First-principles data

We ran HSE06, on r2SCAN's cells on PbCaS2 (P4/nmm, tetragonal) and found that its HSE06 bandgap shift ΔE_g for +1% in-plane strain is 75 meV.